| compound | symmetry | system | functional | remark | result | observed |
|---|---|---|---|---|---|---|
| Zn$_3$Se$_2$Te(100) surface | #119 | 6.1 Å film | DFT-r2SCAN | - | ionization potential 5.6 eV | - |
| TaGa$_2$Al(100) surface | #139 | 11.4 Å film | DFT-r2SCAN | - | mean distance to the nearest neighbour 2.684 Å; distance between the film's outermost nuclei 9.719 Å; shortest distance between two atoms 2.638 Å | - |
| Cs2TcBr6 | - | (110) film, about 11 Å thick (on the ordered crystal's own axes) | DFT-r2SCAN | - | calculated band gap 0.0 eV | - |
| Ti$_2$Nb$_3$Ta$_2$C$_7$ | #8 | $\mathrm{Ta_{Ti}}^{×}$ center (site 2 of 2), 42-atom cell | DFT-r2SCAN | - | density of states within about 0.4 eV of the Fermi level 0.317 states/eV per atom | - |
| As$_2$Se$_3$ | #62 | - | DFT (LDA) | doubtful: it includes the strain energy of another functional's geometry | formation energy 0.0 eV per atom | As2Se3 (phase not stated): formation enthalpy = -102.6 kJ/mol, or -0.2127 eV/atom |
| BaIn$_2$Sb | #99 | $\mathrm{Sb_{In}}^{×}$ center, 32-atom cell | r2SCAN+D4 | - | density of states within about 0.4 eV of the Fermi level 0.303 states/eV per atom | - |
| Rh$_3$Co$_4$Ti | #25 | - | DFT-PBEsol | - | formation energy -0.1 eV per atom | - |
| CaMgY$_2$(110) surface | #123 | 10.6 Å film | WC | - | density of states within about 0.2 eV of the Fermi level 1.530 states/eV per atom | - |
| MoPt$_3$Cu$_2$ | #123 | - | SevenNet-0 (machine-learned potential) | - | shear modulus (Hill average) 54.91 GPa; Young's modulus (Hill average) 152.3 GPa; elastic constant C11 321.1 GPa; elastic constant C12 204.8 GPa; elastic constant C13 180.4 GPa; elastic constant C33 266.0 GPa | - |
| Ge3C2 | I-4m2 | In substituting for Ge (site 1 of 4), 16.7% In | GFN1-xTB (tight binding) | - | density of states within about 0.4 eV of the Fermi level 0.207 states/eV per atom | - |
| YAgS2 | P3m1 | Zn substituting for Ag, 1 in 9 | DFT (LDA) | doubtful: it includes the strain energy of another functional's geometry | substitution energy 0.3 eV | - |
| AgInSe$_2$ | #166 | $\mathrm{Sc_{Ag}}$ center, 1 in 7 | N12 | - | density of states within about 0.4 eV of the Fermi level 0.165 states/eV per atom | - |
| Cd$_6$STe$_5$ | #21 | $\mathrm{V_{Cd}}^{×}$ center (next to 4 Te), 24-atom cell | vdW-DF2 | doubtful | calculated widest gap near the Fermi level 0.690 eV | - |
| CrPd$_3$Pt | #8 | - | PET-OMat-S (machine-learned potential) | - | volume 15 Å³ per atom | - |
| ordered InP$_{0.125}$As$_{0.875}$ | #25 | $\mathrm{Si_{As}}$ center (site 5 of 5), 1 in 14 | DFT (LDA) | doubtful: it includes the strain energy of another functional's geometry | substitution energy 1.5 eV | - |
| LaAgSeSO$_8$ | #156 | - | DFT-r2SCAN | - | median energy of the optical transitions 10.18 eV | - |
| C$_3$Se$_2$Cl$_4$ | #11 | $\mathrm{V_{C}}^{×}$ center (next to 2 C), 36-atom cell | HSE06+D3(BJ) | - | calculated gap between filled and empty levels 1.158 eV; net spin moment of the cell 0.000 μB; largest spin moment on one atom 0.498 μB | - |
| InGa$_3$P$_2$As$_2$ | #25 | $\mathrm{V_{As}}^{×}$ center (next to 4 Ga), 32-atom cell | DD-r2SCANH | doubtful | net spin moment of the cell 0.500 μB; largest spin moment on one atom 0.083 μB | - |
| Y$_2$SiSe(001) surface | #141 | 8.6 Å film | HISS | doubtful: it includes the strain energy of another functional's geometry | surface energy 0.8 J/m² | - |
| SrMg$_2$Rh$_2$ | #139 | - | DFT-r2SCAN | - | lattice constant a 4.348 Å; lattice constant c 11.10 Å | - |
| Co$_3$Ni(001) surface | #59 | 12.8 Å film | r2SCAN+rVV10 | - | surface energy 2.8 J/m² | - |
| Hf$_2$Zr$_2$VN$_5$ | #12 | - | DFT-PBEsol | - | net magnetic moment 0.1 μB per atom | - |
| SrCaAu$_2$Sn$_2$ | #164 | - | DFT-PBEsol | - | volume 25 Å³ per atom | - |
| B19 WIr | - | - | r2SCAN+SOC | - | density of states within about 0.2 eV of the Fermi level 0.596 states/eV per atom; mean Fermi velocity 5.382 10⁵ m/s | - |
| PdNiGe(10$\bar{1}$0) surface | #189 | 16.1 Å film | HSE12s | - | density of states within about 0.2 eV of the Fermi level 0.228 states/eV per atom | - |
| NbV$_2$W$_3$Mo$_6$(010) surface | #65 | 9.4 Å film | r2SCAN+SOC | - | work function 4.2 eV | - |
| TiTaRu$_6$ | #123 | $\mathrm{V_{Ru}}^{×}$ center (next to 8 Ru, 2 Ta and 2 Ti), 32-atom cell, from the pure elements | DFT-PBEsol | - | formation energy 2.2 eV | - |
| Cs₂IrCl₄Br₂ | I4/mmm | - | N12 | - | calculated band gap 0.0 eV | - |
| SrSb$_2$O$_6$ | #12 | - | WC | - | mean electron effective mass 0.40 electron masses | - |
| NaScP$_2$S$_6$ | #43 | $\mathrm{Mg_{Sc}}$ center, 1 in 4 | DFT-PBEsol | - | substitution energy 3.1 eV | - |
| PdNi$_3$GeSi$_3$ | #146 | - | DFT-HSE06 | - | density of states within about 0.4 eV of the Fermi level 0.273 states/eV per atom | - |
| ScAgAs$_2$ | - | (101) slab, about 11 Å thick (on the ordered crystal's own axes), with Li for the outermost Ag | DFT (LDA) | - | density of states within about 0.2 eV of the Fermi level 0.424 states/eV per atom | - |